Q: What does HSE06+D3(BJ) give for an N vacancy near the interface of h-BN on monolayer WSe2 (1.9 Å into the h-BN from interface 1) (remark: one site in one model; one charge is only metastable; includes a wider rearrangement of the stack; this method missed its lab check)?
A: The Fermi level at the 0/-1 charge-state crossover, relative to the monolayer WSe2 VBM is 2.23 eV.

Q: What does HISS give for V_Se near the a-Al2O3/1L-WSe2 interface (distance to interface 1 = 1.6 Å, in 1L-WSe2) (remark: one site in one model; includes a wider rearrangement of the stack; the same calculation in HSE06 missed its lab check)?
A: The Fermi level at the 0/-1 charge-state crossover, relative to the monolayer WSe2 VBM is 1.16 eV.

Q: What does HISS give for interstitial O near the interface of amorphous HfO2 on monolayer WSe2 (0.1 Å into the monolayer WSe2 from interface 1, bonded to 1 Hf + 1 Se at charge 0, bonded to 3 Hf at charge -2) (remark: one site in one model; one charge is only metastable; includes a wider rearrangement of the stack; the defect moves or rebonds away from this site; not converged with the cell's size; its depth differs with its charge; the same calculation in HSE06 missed its lab check)?
A: The Fermi level at the 0/-2 charge-state crossover, relative to the monolayer WSe2 VBM is -0.27 eV and the Fermi level at the -1/-2 charge-state crossover, relative to the monolayer WSe2 VBM is -1.39 eV.